{"compound": "BaSrIn2Sn2", "space_group": "P63/mmc", "method": "r²SCAN", "formation energy [eV/atom]": -0.65}
{"compound": "K2UCl6", "space_group": "I4/mmm", "method": "r2SCAN+rVV10", "formation energy [eV/atom]": -2.26, "experiment": "K2UCl6 (phase not stated): formation enthalpy -461.8 kcal/mol, or -2.225 eV/atom (298 K)"}
{"compound": "LuReO2N2", "space_group": "Cmcm", "method": "GGA-PBE", "formation energy [eV/atom]": -1.45}
{"compound": "Na5Cr2Nb3O10", "space_group": "P3m1", "method": "r²SCAN", "formation energy [eV/atom]": -2.39}